First-principles data

formula, space group, system, functional, result
tetragonal Ba2CuTeO6, I4/mmm, "v_O (q = 0) (5-fold site), 30-atom simulation cell", r2SCAN, electronic density of states near the Fermi level (within about 0.4 eV) 0.124 states/eV per atom; spin polarization near EF -49.44 %; total spin magnetic moment of the cell 1.422 μ_B; highest spin magnetic moment among all atomic sites 0.546 μ_B
tetragonal Zr4NiGa, P4/mcc, -, PBEsol, electronic density of states near the Fermi level (within about 0.4 eV) 1.226 states/eV per atom; elastic constant C11 171.7 GPa; elastic constant C12 107.7 GPa; elastic constant C13 93.47 GPa; elastic constant C33 154.5 GPa; elastic constant C44 22.59 GPa
tetragonal ordered ZrPdCuGa0.5Al0.5, P-4m2, "Pd_Ga (q = 0), 32-atom simulation cell", r2SCAN, electronic density of states near the Fermi level (within about 0.4 eV) 0.473 states/eV per atom
cubic La7In, Fm-3m, "v_In (q = 0), 32-atom simulation cell", r2SCAN, electronic density of states near the Fermi level (within about 0.4 eV) 1.318 states/eV per atom